{"formula": "Sc4FeRh3", "sg": "I4/mmm", "xc": "DFT (r2SCAN)", "unit-cell edge length a [Å]": 4.504, "c-axis length [Å]": 12.72}
{"formula": "In4P3Sb", "sg": "P1", "xc": "DFT (r2SCAN)", "unit-cell edge length a [Å]": 4.290, "unit cell dimension b [Å]": 7.429, "c-axis length [Å]": 7.432}
{"formula": "HfSTe", "sg": "P21/m", "case": "N substituting for S, 1 in 8", "xc": "r2SCAN+D3(BJ)", "unit-cell edge length a [Å]": 6.568, "unit cell dimension b [Å]": 3.725, "c-axis length [Å]": 6.770, "average of the 3 shortest interatomic distances from the doping site [Å]": 2.034, "ΔV_atom/V_atom [%]": -1.072}
{"formula": "Nb8Ti", "sg": "I4/mmm", "xc": "DFT (r2SCAN)", "unit-cell edge length a [Å]": 9.890, "c-axis length [Å]": 3.297}
{"formula": "K2NaCrH6", "sg": "Fm-3m", "xc": "DFT (r2SCAN)", "unit-cell edge length a [Å]": 8.093}
{"formula": "Mn3Ga", "sg": "P21/m", "xc": "DFT-PBEsol", "remark": "doubtful", "unit-cell edge length a [Å]": 5.034, "unit cell dimension b [Å]": 4.143, "c-axis length [Å]": 5.035}
{"formula": "SnY5Se4", "sg": "I4/m", "case": "iodine substituting for selenium, 1 in 12", "xc": "DFT (r2SCAN)", "unit-cell edge length a [Å]": 9.327, "c-axis length [Å]": 5.906, "average of the 6 shortest interatomic distances from the doping site [Å]": 3.183, "ΔV_atom/V_atom [%]": 1.615}
{"formula": "Ag12AlGa5", "sg": "P-62m", "xc": "DFT (r2SCAN)", "remark": "doubtful: the k-mesh, or the interpolation on it, may be too coarse", "unit-cell edge length a [Å]": 7.716, "c-axis length [Å]": 5.837}